normal Si–Si bond plus one extra F atom near the interface of SiO$_{2}$ with Si$_{0.75}$Ge$_{0.25}$(001) pseudomorphically strained to Si, 1.5 Å into the Si0.75Ge0.25 from interface 1
functional: HISS
remark: one site in one model; the passivant doesn't stay bonded at the defect; the defect moves or rebonds away from this site; its depth differs with its charge; not checked against measurements
energy of reaction for passivation, with the atomic chemical potential fixed by F$_{2}$ molecules and E$_{F}$ at the centre of the Si$_{0.75}$Ge$_{0.25}$ band gap (negative if energy is released): -3.85 eV
passivation energy ΔE$_{pass}$ with HF as precursor and 1/2 H$_{2}$ as by-product (negative = exothermic), E$_{F}$ at midgap of Si$_{0.75}$Ge$_{0.25}$: -0.81 eV

amorphous InGaZnO4 of low density (5.53 g/cm³), O atom (of a hydroxyl; neighbours Ga at 1.95 Å (which has 4 O), Zn at 1.98 Å (4 O); H at 1.002 Å; 1.0 Å from the defect) at interstitial H (charge +1; as a hydroxyl; nearest metals Ga at 2.3 Å, Zn at 2.3 Å, Zn at 2.7 Å, Ga at 2.8 Å and In at 3.0 Å)
functional: LAK ΔSCF on r2SCAN geometries
remark: a learned potential made the glass; without the cell's charged background, about 0.2 eV higher per unit of positive charge
XPS chemical shift ΔE$_{b}$ of the O 1s level relative to its mean in the defect-free film: 1.40 eV

amorphous InGaO_x (In/Ga = 2/1), O atom (bonded to 3 In; to 4 In without the defect; 3.63 Å from the defect) at an O vacancy (charge +2; the missing O was bonded to 2 In and 2 Ga; nearest metals Ga at 2.3 Å, Ga at 2.3 Å, In at 2.4 Å, In at 2.4 Å and In at 3.6 Å)
functional: r²SCAN
remark: such values missed their lab check; a learned potential made the glass
¹⁷O NMR quadrupolar coupling parameter C_Q: 3.96 MHz
asymmetry η$_{Q}$ of the quadrupole coupling tensor: 0.10

fluorinated α-Al2O3(0001), with 10.2 F per nm², ligand transfer F* + HI → I* + HF, which hands I to a top Al atom (originally bonded to 2 O and 2 F), 1.37 nm² cell
functional: RPBE//r2SCAN+rVV10
remark: not checked against measurements; the starting site has a lower form
energy of the deepest minimum found relative to the separated reactants: 0.17 eV
ΔE (most strongly bound state found → separated products): 0.21 eV

Mo(110) with no preadsorbed species, gain peak (mostly the bend of CH bonded to two C, Mo and Pt) in the infrared difference spectrum (after less before, reacting groups only, field normal to the surface, 20 cm-1 line width) of the step Pt(MeCp)Me3 → Pt(MeCp)Me2* + Me*, 1.1 nm² cell
functional: r2SCAN+rVV10
remark: not checked against measurements; other bonds also changed, which the equation doesn't show; the product may have lower forms
height-matched single-line IR intensity gained per simulation cell: 3.0 km/mol

amorphous InGaO_x (In/Ga = 1/5), O atom (of a hydroxyl; neighbours Ga at 1.89 Å (which has 4 O), Ga at 1.90 Å (4 O); H at 1.018 Å; 1.02 Å from the defect) at interstitial H (charge +1; as a hydroxyl; nearest metals Ga at 2.3 Å, Ga at 2.5 Å, Ga at 2.6 Å, Ga at 3.0 Å and Ga at 3.2 Å)
functional: r²SCAN
remark: such values missed their lab check; a learned potential made the glass
¹⁷O NMR quadrupolar coupling parameter C_Q: 6.47 MHz
asymmetry η$_{Q}$ of the quadrupole coupling tensor: 0.31

hydroxylated α-cristobalite SiO$_{2}$(101) (single silanols, 4.9 OH/nm²), C atom (in a molecule with no bond to the surface; bonded to 3 H and N) of intact adsorbed MeNH2, coverage 0.61 per nm²
functional: r2SCAN+rVV10
d_C-H: 1.09 Å
d_C-N: 1.47 Å
height z (z = 0 at the top heavy atom of the adsorbate-free surface): 1.3 Å

clean MgO(100) slab, C atom (in C4F5; bonded to 2 C and F; C-C 1.33 to 1.40 Å, C-F 1.44 Å) of reacted hexafluorobutadiene (split into C4F5 (on Mg and O) and F (on Mg)), coverage 0.71 per nm²
functional: PBEsol ΔSCF on r2SCAN+rVV10 geometries
remark: not checked against measurements; other products may be lower
core-level shift of C 1s relative to C bonded to 2 C and F in gaseous C$_{4}$F$_{6}$: -2.40 eV

AlN, Ti substituting for Al, net spin 0 μB at charge +1 and 1 μB at charge 0
functional: HISS
remark: such values missed their lab check
Franck–Condon energy E$_{FC}$ in final charge state +1, from the ground-state geometry of initial charge state 0: 0.96 eV
dimensionless Huang–Rhys coupling constant S for the defect relaxing in charge state +1 from its charge 0 geometry: 11
ħΩ (charge +1, +1/0 configuration coordinate): 81 meV
Franck–Condon energy E$_{FC}$ in final charge state 0, from the ground-state geometry of initial charge state +1: 0.96 eV
dimensionless Huang–Rhys coupling constant S for the defect relaxing in charge state 0 from its charge +1 geometry: 12
ħΩ (charge 0, +1/0 configuration coordinate): 75 meV

crystalline Si$_{3}$Ge (P-4m2) with 7.5×10²⁰ cm⁻³ of Be impurities at 6.25% Ge-site occupancy, ordered alloy, periodic array of neutral dopants, at the undoped r2SCAN lattice, no spin-orbit coupling
functional: TASK on r2SCAN geometries
remark: not checked against measurements
valence band maximum minus Fermi energy for the pristine crystal with an equal number of holes in the rigid-band picture: 0.479 eV
density of states at E$_{F}$ with the host bands unperturbed and E$_{F}$ shifted to give the same hole concentration: 5.3e+21 per eV per cm³

p(2×2) asymmetric-dimer reconstruction of clean Ge(100), C atom (in C8H13Pt; bonded to H, 2 C and Pt; one of 4 alike) of reacted Pt(MeCp)Me3 (split into C8H13Pt (on Ge) and CH3 (on Ge)), coverage 0.78 per nm²
functional: PBEsol ΔSCF on r2SCAN+rVV10 geometries
remark: not checked against measurements; other products may be lower
core-level C 1s binding-energy shift (relative to C bonded to H, 2 C and Pt in gaseous Pt(MeCp)Me3, a mean over 4 such atoms): -0.82 eV

(001)-oriented polar orthorhombic HfO$_{2}$ (space group Pca2_1) between short-circuited titanium-terminated TiN(111) electrodes, 8 cation planes thick, rock-salt TiN strained to fit the film, abrupt single-domain model, polarization counted from cubic fluorite, with 1/2 F added for each outermost cation at its top interface, polarized away from the top interface, at the interface that the polarization points away from
functional: r2SCAN+rVV10
remark: not checked against measurements
greatest out-of-plane protrusion of the film's O atoms past its interfacial cation layer: 1.79 Å

PbZrO$_{3}$ [Pbam, no. 55], Fe substituting for Zr
functional: r2SCAN with HSE06 band edges
remark: less sure for a partly filled d or f shell; a charge may not be stable; the host's gap is unsure; this method missed its lab check
(-3/-4) defect level above the top of the valence band: 3.70 eV
(-3/-4) defect level below the bottom of the conduction band: 0.16 eV

initially bare β-Si3N4(10-10), then modified (2 N replaced by 3 O: 3.0 per nm²), recoil ejection of Si from the surface, kick along the outward normal to the Si atom, which has 2 Si-N and 2 Si-O bonds to the surface and lies 0.88 Å below the highest atom, 1.32 nm² cell at 0 K, one trajectory after a recoil of 21.42 eV
functional: r2SCAN molecular dynamics
normal kinetic energy of the Si atom at 41.48 fs: 4.06 eV
normal kinetic energy of the Si atom at 52.23 fs: 2.65 eV
normal kinetic energy of the Si atom at 64.78 fs: 1.82 eV
normal kinetic energy of the Si atom at 81.27 fs: 1.26 eV
normal kinetic energy of the Si atom at 99.15 fs: 1.03 eV

wurtzite GaN [P63mc], As on N's site next to B on Ga's site, net spin 0 μB at charge +2 and 1 μB at charge +1
functional: HISS
remark: such values missed their lab check
classical (Franck-Condon) emission energy for radiative electron capture at charge +2: 0.96 eV
E$_{opt}$ (vertical), hole photoionization to the valence band from charge +2: 3.09 eV

reaction of H$_{3}$PO$_{4}$(aq) with the low-k SiOCH model cluster Si(OH)F$_{2}$-CH$_{3}$ that cleaves the Si–C bond, 3 further explicit waters, etchant at 1 mol/L, associative path
functional: ωB97M-V/SMD//B3LYP-D4
remark: this method missed its lab check
electronic part (gas phase) of the Gibbs activation barrier at 25 °C: 39.7 kJ mol⁻¹
implicit solvation contribution to the free energy barrier at 25 °C: 60.2 kJ mol⁻¹
ΔZPE‡ at 25 °C: 4.4 kJ mol⁻¹
thermal enthalpy term in the activation free energy at 25 °C: -6.4 kJ mol⁻¹
entropic contribution (−TΔS‡) to the Gibbs free energy of activation at 25 °C: 68.1 kJ mol⁻¹